DFT (r2SCAN) run on elemental silicon (Si), point defect F_{i} finished: shortest F–Si bond length, q = +1 = 1.76 angstrom
hybrid DFT (HSE06) run on FeSi-type RuSi [P213], interstitial F (remark: this charge state isn't settled) finished: shortest F–Si bond length, q = -1 = 1.68 angstrom